Simulation summary

Task: estimate the vdW-DF2 result for the (010) surface of PdSeS [P21/c] (5.7 Å film) (remark: doubtful: it includes the strain energy of another functional's geometry).
Answer: γ_surf 0.47 J/m2

Task: estimate the MACE-MPA-0 (machine-learned potential) result for K2NiF4-type Rb₂CdCl₄ (100) (5.2 Å film).
Answer: γ_surf 0.13 J/m2

Task: estimate the LDA result for CdHgSSe (112̄0) [R3m] (6.4 Å film).
Answer: γ_surf 0.47 J/m2

Task: estimate the PBEsol result for the (010) surface of Hf2NiCu [Amm2] (9.7 Å film).
Answer: γ_surf 2.06 J/m2

Q: What does PET-MAD-S 1.6 (machine-learned potential) give for Nb₂AsP (010) [Imm2] (5.1 Å film)?
A: The γ_surf is 2.59 J/m2.

Q: What does r²SCAN give for TiPtSi₂ (010) [Pmc2₁] (18.7 Å film)?
A: The γ_surf is 1.39 J/m2.

Task: estimate the r²SCAN result for the (110) surface of SnSSe [Imma] (8.0 Å film).
Answer: γ_surf 0.33 J/m2

Task: estimate the r2SCAN+D3(BJ) result for the (110) surface of fluorite CdF2 [Fm-3m] (15.2 Å film).
Answer: γ_surf 0.82 J/m2

Q: What does PBE+D3(BJ) give for Cu₂GaBS₄ (100) [I4̄] (10.2 Å film) (remark: doubtful: it includes the strain energy of another functional's geometry)?
A: The γ_surf is 1.35 J/m2.

Q: What does vdW-DF-cx give for Co₂AgCu (010) [Cm] (7.7 Å film) (remark: doubtful: it includes the strain energy of another functional's geometry)?
A: The γ_surf is 2.17 J/m2.

Q: What does rev-vdW-DF2 give for the (001) surface of LaNbO4 [I41/a] (8.8 Å film) (remark: doubtful: it includes the strain energy of another functional's geometry)?
A: The γ_surf is 0.90 J/m2.

Task: estimate the PBEsol result for Nb₂CN (100) [Imm2] (4.5 Å film).
Answer: γ_surf 3.08 J/m2